Compound & Case & Theory & Alloy formation energy referenced to the corresponding PdPtSe2S2 and PdPtTe2S2 sheets [meV per atom] \\
\hline
Pd2Pt2S4SeTe3 & 2D form & MACE-MPA-0 (machine-learned potential) & -1.224 \\